Calculated properties

According to r²SCAN+rVV10, a free-standing (-111) film of 6 cation layers cut from monoclinic (P21/c) ZrO2 (with 2 H2O taken up on each face, doped with 1 Sr for Zr and 1 O vacancy per 44 Å² cell, dopants in the outermost cation layer) (remark: this method missed its lab check; includes a lasting rearrangement of the host) has a segregation energy from the film's middle (negative if favorable) of -2.150 eV per Sr.